Ba2GaGeAs [Pmmn, #59] | r2SCAN+rVV10 | absorption cross section per unit volume of a small sphere in water from 400 to 700 nm: 13 μm²/μm³ | absorption cross section per unit volume of a small sphere in water from 700 to 1350 nm: 6.2 μm²/μm³
LaZn4Ga3 [P4/mmm] | r2SCAN meta-GGA | absorption cross section per unit volume of a small sphere in water from 400 to 700 nm: 10 μm²/μm³ | absorption cross section per unit volume of a small sphere in water from 700 to 1350 nm: 6.6 μm²/μm³
Ag3Mg2SnS6 [C2/m, #12] | r2SCAN meta-GGA | absorption cross section per unit volume of a small sphere in water from 400 to 700 nm: 6.8 μm²/μm³ | absorption cross section per unit volume of a small sphere in water from 700 to 1350 nm: 8.5 μm²/μm³
Mg3Pd7Si4 [C2/m, #12] | r2SCAN meta-GGA | absorption cross section per unit volume of a small sphere in water from 400 to 700 nm: 20 μm²/μm³ | absorption cross section per unit volume of a small sphere in water from 700 to 1350 nm: 4.7 μm²/μm³
Ag5SnSe5 [C2/m] | r2SCAN meta-GGA | absorption cross section per unit volume of a small sphere in water from 400 to 700 nm: 13 μm²/μm³ | absorption cross section per unit volume of a small sphere in water from 700 to 1350 nm: 13 μm²/μm³
TaV2Mo3 [P4/mmm, #123] | r2SCAN meta-GGA | absorption cross section per unit volume of a small sphere in water from 400 to 700 nm: 11 μm²/μm³ | absorption cross section per unit volume of a small sphere in water from 700 to 1350 nm: 4.2 μm²/μm³
HfZr2TaN4 [P2/m, #10] | r2SCAN meta-GGA | absorption cross section per unit volume of a small sphere in water from 400 to 700 nm: 44 μm²/μm³ | absorption cross section per unit volume of a small sphere in water from 700 to 1350 nm: 0.71 μm²/μm³
Ag15In4Al [P4/mmm, #123] | r2SCAN meta-GGA | absorption cross section per unit volume of a small sphere in water from 400 to 700 nm: 21 μm²/μm³ | absorption cross section per unit volume of a small sphere in water from 700 to 1350 nm: 1.9 μm²/μm³
Sc4Ir5Ga [P4/mmm, #123] | r2SCAN meta-GGA | absorption cross section per unit volume of a small sphere in water from 400 to 700 nm: 19 μm²/μm³ | absorption cross section per unit volume of a small sphere in water from 700 to 1350 nm: 4.8 μm²/μm³
Ni4Rh4Pt [I4/mmm, #139] | r2SCAN meta-GGA | absorption cross section per unit volume of a small sphere in water from 400 to 700 nm: 9.8 μm²/μm³ | absorption cross section per unit volume of a small sphere in water from 700 to 1350 nm: 2.6 μm²/μm³
GdYbAg2 [Fm-3m, #225] | r2SCAN meta-GGA | absorption cross section per unit volume of a small sphere in water from 400 to 700 nm: 35 μm²/μm³ | absorption cross section per unit volume of a small sphere in water from 700 to 1350 nm: 6.1 μm²/μm³
IrB3 [P-6m2, #187] | r2SCAN meta-GGA | absorption cross section per unit volume of a small sphere in water from 400 to 700 nm: 18 μm²/μm³ | absorption cross section per unit volume of a small sphere in water from 700 to 1350 nm: 11 μm²/μm³
SrPtZn11 [C2/m, #12] | r2SCAN meta-GGA | absorption cross section per unit volume of a small sphere in water from 400 to 700 nm: 14 μm²/μm³ | absorption cross section per unit volume of a small sphere in water from 700 to 1350 nm: 3.0 μm²/μm³
Sr3Cu2Zn9 [Immm, #71] | r2SCAN meta-GGA | absorption cross section per unit volume of a small sphere in water from 400 to 700 nm: 24 μm²/μm³ | absorption cross section per unit volume of a small sphere in water from 700 to 1350 nm: 4.9 μm²/μm³
La2W2N5 [P4/mmm, #123] | r2SCAN meta-GGA | absorption cross section per unit volume of a small sphere in water from 400 to 700 nm: 17 μm²/μm³ | absorption cross section per unit volume of a small sphere in water from 700 to 1350 nm: 9.0 μm²/μm³
Fe2Pd3Pt [Cmmm, #65] | r2SCAN meta-GGA | absorption cross section per unit volume of a small sphere in water from 400 to 700 nm: 12 μm²/μm³ | absorption cross section per unit volume of a small sphere in water from 700 to 1350 nm: 3.9 μm²/μm³
MnFePt6 [P4/mmm] | r2SCAN meta-GGA | absorption cross section per unit volume of a small sphere in water from 400 to 700 nm: 11 μm²/μm³ | absorption cross section per unit volume of a small sphere in water from 700 to 1350 nm: 3.5 μm²/μm³
Sc2AuZn [P4/mmm, #123] | r2SCAN meta-GGA | absorption cross section per unit volume of a small sphere in water from 400 to 700 nm: 22 μm²/μm³ | absorption cross section per unit volume of a small sphere in water from 700 to 1350 nm: 7.8 μm²/μm³
Y12Pd6In [Im-3, #204] | r2SCAN meta-GGA | absorption cross section per unit volume of a small sphere in water from 400 to 700 nm: 22 μm²/μm³ | absorption cross section per unit volume of a small sphere in water from 700 to 1350 nm: 5.0 μm²/μm³
SrMg3Ag2 [C2/m, #12] | r2SCAN meta-GGA | absorption cross section per unit volume of a small sphere in water from 400 to 700 nm: 25 μm²/μm³ | absorption cross section per unit volume of a small sphere in water from 700 to 1350 nm: 2.2 μm²/μm³
Y2Ir2Ag [Immm, #71] | r2SCAN meta-GGA | absorption cross section per unit volume of a small sphere in water from 400 to 700 nm: 14 μm²/μm³ | absorption cross section per unit volume of a small sphere in water from 700 to 1350 nm: 6.2 μm²/μm³
La3Rh4Sn4 [Immm] | r2SCAN meta-GGA | absorption cross section per unit volume of a small sphere in water from 400 to 700 nm: 15 μm²/μm³ | absorption cross section per unit volume of a small sphere in water from 700 to 1350 nm: 5.0 μm²/μm³
ScRuPdGa [F-43m, #216] | r2SCAN meta-GGA | absorption cross section per unit volume of a small sphere in water from 400 to 700 nm: 14 μm²/μm³ | absorption cross section per unit volume of a small sphere in water from 700 to 1350 nm: 5.6 μm²/μm³
Sc2WFe3 [P63/mmc, #194] | r2SCAN meta-GGA | absorption cross section per unit volume of a small sphere in water from 400 to 700 nm: 14 μm²/μm³ | absorption cross section per unit volume of a small sphere in water from 700 to 1350 nm: 4.7 μm²/μm³